r2SCAN meta-GGA run on LiPtIn2 (Fm-3m) finished: hyperbolic bandwidth = 0.00 eV, C*ab = 8, lightness L* = 73, color coordinate a* = -6, colour coordinate b* = -5, smallest principal plasma frequency ħω_p = 7.24 eV
r2SCAN meta-GGA run on KRu2Ge2 (Fddd) finished: hyperbolic bandwidth = 0.07 eV, C*ab = 5, lightness L* = 72, color coordinate a* = -3, colour coordinate b* = 4, smallest principal plasma frequency ħω_p = 1.49 eV
r2SCAN meta-GGA run on tetragonal In3Pd (P4/mmm, #123) finished: hyperbolic bandwidth = 0.00 eV, C*ab = 3, lightness L* = 92, color coordinate a* = 1, colour coordinate b* = 3, smallest principal plasma frequency ħω_p = 7.28 eV
r2SCAN meta-GGA run on Sr2Os3B5 (C2) finished: hyperbolic bandwidth = 0.00 eV, C*ab = 1, lightness L* = 68, color coordinate a* = -1, colour coordinate b* = 0.00, smallest principal plasma frequency ħω_p = 1.99 eV
r2SCAN+rVV10 run on anti-CdI2-type OTi2 finished: hyperbolic bandwidth = 0.00 eV, C*ab = 6, lightness L* = 76, color coordinate a* = 0.00, colour coordinate b* = 6, smallest principal plasma frequency ħω_p = 3.21 eV
r2SCAN meta-GGA run on hexagonal AuCaSb (P63mc, #186) finished: hyperbolic bandwidth = 0.00 eV, C*ab = 5, lightness L* = 80, color coordinate a* = -5, colour coordinate b* = 2, α_sol (flat surface) = 52 %
r2SCAN meta-GGA run on cubic HfRe2 (Fd-3m, #227) finished: hyperbolic bandwidth = 0.00 eV, C*ab = 1, lightness L* = 83, color coordinate a* = -1, colour coordinate b* = 0.00, smallest principal plasma frequency ħω_p = 5.83 eV
r2SCAN meta-GGA run on hexagonal BBeW (P-6m2, #187) finished: hyperbolic bandwidth = 0.00 eV, C*ab = 10, lightness L* = 80, color coordinate a* = -3, colour coordinate b* = 9, smallest principal plasma frequency ħω_p = 6.41 eV